Simulation summary

DFT (r2SCAN) run on substitutional Au_Si near the interface of SiO2 with an Si(001) substrate, at a depth of 3.6 Å in the Si from interface 1 (remark: one site in one model; shallow levels aren't counted) finished: energetically favored charge state with EF at the VBM of silicon = 0.00 e, q at EF = E_CBM of Si = -1 e